{"formula": "alpha-AlF3 (01-12), 6-fold coordinated site", "case": "reaction Al* + 3 F* + 3 HI(g) → Al vacancy + AlI3(g) + 3 HF(g) at a top Al atom (originally bonded to 6 F), cell area 1.92 nm²", "xc": "HSE06-D3(BJ)//r2SCAN+rVV10", "remark": "r2SCAN+rVV10 missed its lab check on which materials etch", "energy of the overall reaction per atom removed [eV]": 5.86}
{"formula": "reaction Ru(CH2CHCHCH2)(PhEt)* → Ru(CH2CHCHCH2)* + PhEt* on Ru(0001) precovered with 0.6 PhEt per nm²", "case": "1.59 nm² cell, PhEt: ethylbenzene", "xc": "r2SCAN+rVV10//rev-vdW-DF2", "remark": "the same calculation in rev-vdW-DF2 missed its lab check on clean surfaces' barriers; a bond is so stretched that an adsorbate may be little more than its pieces; the top lies below the separated reactants or products", "energy barrier for the surface reaction from the adsorbed initial state [eV]": -0.08}
{"formula": "amorphous phase of In-Ga-Zn-O with 1:2:1 cation stoichiometry", "case": "O atom (bonded to 1 In, 1 Ga and 1 Zn at 1.88 to 2.15 Å), no defects, quench #7", "xc": "r2SCAN with semicore states", "remark": "such values missed their lab check; a learned potential made the glass; the sign means little, as η is near 1", "C_Q (e²qQ/h) of ¹⁷O [MHz]": 3.91}
{"formula": "corundum-type Ga2O3", "case": "interstitial copper (Cu_i), defect charge +1, conc. 1E20 cm-3, w/o free-carrier scattering, directional avg.", "xc": "r2SCAN + T-matrix and Boltzmann transport", "remark": "this method missed its lab check on dopants that give free carriers; the defect's scattering is probably a little low; rough, as an atom is too loosely held to be harmonic", "lattice thermal conductivity κL at 200 K [W/m-K]": 20.8, "lattice thermal conductivity κL at 400 K [W/m-K]": 10.2, "lattice thermal conductivity κL at 600 K [W/m-K]": 6.90}
{"formula": "alpha-cristobalite SiO2 (101) surface carrying 4.9 × 10¹⁴ single silanols/cm²", "case": "band of the Si-O stretch of OH bonded to Si (mixed with the motion of the slab's own bonds; bend of OH bonded to Si; the lower in wavenumber of 2 such; 2 modes per cell) at the reacting site after the step O-Hf(C5H5)2Cl* + H2O → O-Hf(C5H5)2(OH)* + HCl (earlier: HfCp2Cl2 binds at O-H and loses Cl as HCl), simulation cell of 1.6 nm²", "xc": "GGA-PBEsol", "remark": "not checked against measurements; another conformer than in r2SCAN+rVV10; the product may have lower forms; rough, from few k-points", "in-plane infrared intensity Ix + Iy per cell [km/mol]": 90}
{"formula": "α-Al2O3", "sg": "#167", "case": "silicon–germanium defect pair (Si_Al–Ge_Al), charge +1, spin 1/2, about C1 symmetry, nucleus: Al with 6 O at 1.84 to 2.00 Å, 3.43 Å from the atom with the most spin", "xc": "HSE", "remark": "this charge is never the stable one", "²⁷Al quadrupolar coupling constant [MHz]": -3.43, "nuclear quadrupole coupling asymmetry η": 0.77, "Voronoi spin population of the atom [electrons]": 0.003, "net s-electron spin within the atom's projector augmented-wave sphere [electrons]": 0.001, "Np↑ − Np↓ in the atom's PAW sphere [electrons]": 0.001, "atomic d spin population ρd (PAW sphere) [electrons]": 0.001}
{"formula": "Ga3AlP4", "sg": "P-43m", "case": "Na on Ga's site, an ordered alloy", "xc": "r2SCAN with HSE06 band edges", "remark": "not converged with the cell's size; may be too deep; a charge may not be stable", "donor level (0/1+) above Ev [eV]": 0.07, "donor ionization energy (0/1+) [eV]": 2.21}
{"formula": "amorphous Hf2Si2O5N2", "case": "reaction Hf-N + H2 → Hf-H + H-N of one molecule with one Hf-N bond, at one 2.05 Å bond picked for a low transition state, with the attacked Hf bonded to 4 O and 1 N, and the leaving N to 1 Si and 2 Hf at angles of 99° and 122° to the bond, at the transition state", "xc": "r2SCAN+rVV10", "remark": "a learned potential made the glass; the attacked bond doesn't fully break", "imaginary vibrational frequency with the remaining glass atoms frozen [cm⁻¹]": 900, "Hf–N distance (attacked atom to leaving atom) [angstrom]": 2.14, "interatomic distance from the attacked Hf center to the attacking H of the reacting molecule [angstrom]": 1.95, "H(attacking)–H(transferred) distance [angstrom]": 0.98, "distance d(N–H) between the leaving and transferred atoms [angstrom]": 1.35}